Simulation summary

| compound | case | theory | remark | result |
|---|---|---|---|---|
| underdense amorphous InGaZnO4 of density 5.53 g/cm³ | H atom (neighbours Ga at 1.73 Å (which has 2 O), Zn at 1.78 Å (4 O), Zn at 2.24 Å (4 O); nearest O at 2.66 and 2.67 Å) at an O vacancy holding one H (charge 0; as H on metal; the missing O was bonded to 1 Ga and 2 Zn; nearest metals Zn at 1.6 Å, Zn at 1.8 Å, Ga at 2.2 Å, Zn at 3.3 Å and Ga at 3.3 Å) | r2SCAN | a learned potential made the glass; this form is never the stable one in HSE06 | s-channel spin population in the atom's projector augmented-wave sphere 0.027 electrons |
| amorphous multicomponent oxide with In, Ga and Zn cations in a mole ratio of 1:3:6 | Zn atom (neighbours O at 1.89 and 1.90 Å; nearest metal Zn at 2.63 Å; 1.75 Å from the defect) with the most spin in its sphere at an O vacancy with one H 4.0 Å away (charge 0; as H on metal; the missing O was bonded to 1 Ga and 3 Zn; the metals nearest to the vacant site are Zn at 1.6 Å, Zn at 1.7 Å, Zn at 1.8 Å, Zn at 3.5 Å and Zn at 3.5 Å) | HSE06 on r2SCAN geometries | a learned potential made the glass; this form is never the stable one in HSE06 | s-channel spin population in the atom's projector augmented-wave sphere 0.107 electrons; p-projected spin density integrated over the atomic PAW sphere 0.073 electrons; nd↑ − nd↓ in the atom's PAW sphere 0.005 electrons |
| amorphous multicomponent oxide with In, Ga and Zn cations in a mole ratio of 1:4:1 | Ga atom (neighbours O at 1.85, 1.86, 1.92 and 2.00 Å; nearest metal In at 3.15 Å; 2.06 Å from the defect) at an O vacancy (charge +1; the missing O was bonded to 3 Ga; nearest metals Ga at 1.8 Å, Ga at 2.1 Å, Ga at 3.0 Å, Zn at 3.1 Å and Ga at 3.5 Å) | HSE06 on r2SCAN geometries | a learned potential made the glass; this form is never the stable one in HSE06 | s-channel spin population in the atom's projector augmented-wave sphere 0.011 electrons; p-projected spin density integrated over the atomic PAW sphere 0.011 electrons; nd↑ − nd↓ in the atom's PAW sphere 0.008 electrons |
| a-Ga-Zn-O (cation ratio Ga:Zn = 2:1) | O atom (neighbours Ga at 1.81 Å (which has 4 O), Zn at 1.94 Å (4 O), Zn at 1.96 Å (3 O); 2.27 Å from the defect) at an O vacancy (charge +1; the missing O was bonded to 2 Ga and 2 Zn; nearest metals Zn at 1.8 Å, Zn at 1.8 Å, Ga at 2.1 Å, Ga at 2.4 Å and Ga at 3.5 Å) | HSE06 on r2SCAN geometries | a learned potential made the glass; this form is never the stable one in HSE06 | s-channel spin population in the atom's projector augmented-wave sphere 0.009 electrons; p-projected spin density integrated over the atomic PAW sphere 0.043 electrons |
| a-In-Ga-O (cation ratio In:Ga = 1:2) | O atom (neighbours Ga at 1.83 Å (which has 4 O), Ga at 1.84 Å (4 O), In at 2.16 Å (4 O); 3.11 Å from the defect) at an O vacancy holding one H (charge 0; as H on metal; the missing O was bonded to 1 In and 2 Ga; nearest metals Ga at 1.7 Å, In at 2.1 Å, Ga at 2.4 Å, In at 3.0 Å and Ga at 3.6 Å) | r2SCAN | a learned potential made the glass; it may ionize in a larger cell; this form is never the stable one in HSE06 | s-channel spin population in the atom's projector augmented-wave sphere 0.006 electrons; p-projected spin density integrated over the atomic PAW sphere 0.032 electrons |